Simulation summary

compound  symmetry  system  method  volume [Å³ per atom]
ordered Hf$_{0.75}$Ti$_{0.25}$P  #156  external pressure of 7.5 GPa  BLYP  17.4